(101)-oriented alpha-cristobalite SiO<sub>2</sub> with 4.9 Q3 Si-OH surface sites per nm², band of the Si-O stretch of OH bonded to Si (mixed with the motion of the slab's own bonds; one mode per cell) at the reacting site after the step O-H* + Hf(OMe)4 → O-Hf(OMe)3* + MeOH, computational cell 1.6 nm² in area
functional: GGA-PBEsol
remark: such values missed their lab check in r2SCAN+rVV10; the product may have lower forms
harmonic wavenumber: 943 cm-1

otherwise H-covered Si(110), band of the bend of SiH bonded to three Si (6 modes per cell) at the reacting site after the step SiHCl3(g) → SiHCl2* + Cl* (at two bonded surface atoms (bare Si and bare Si)), 1.3 nm² cell
functional: rev-vdW-DF2
remark: the product may have lower forms
harmonic wavenumber (intensity-weighted mean): 607 cm-1

β-silicon nitride, Mg–C complex (Mg<sub>Si</sub>–C<sub>Si</sub>), charge -1, C1 symmetry, local vibrational mode: the 3rd highest of 3 found about its light atoms, mostly of atoms other than the defect's C, in a phonon gap
functional: RPBE at r²SCAN's lattice
remark: its lab check passed, but had no case like this; further local modes may be missing; may lie within the host's longitudinal optical band
harmonic wavenumber: 779 cm-1